Computed values

ScNi2B2C (space group I4/mmm)
functional: DFT (r2SCAN)
lightness in the CIE L*a*b* color space: 76
a*: 3
colour coordinate b*: 4
chroma C*: 4

ZrPd5Ge (space group P4/mmm)
functional: DFT (r2SCAN)
V_zz at the Zr nucleus: 0.01 ×10²¹ V/m²
V_zz at the Ge nucleus: 1.63 ×10²¹ V/m²
EFG asymmetry (Ge): 0.00
absolute value of the nuclear quadrupole coupling constant of germanium: 7.72 MHz
position of the highest-frequency peak in the germanium NQR spectrum: 1.29 MHz

La2NiGa6 (space group Fm-3m)
functional: DFT (r2SCAN)
average Bader charge of La: 1.33 e
average Bader charge of Ni: -0.36 e
average Bader charge of Ga: -0.38 e

K3CeAc2S6 (space group C2/m)
functional: hybrid DFT (HSE06)
theoretical VBM–CBM gap: 3.23 eV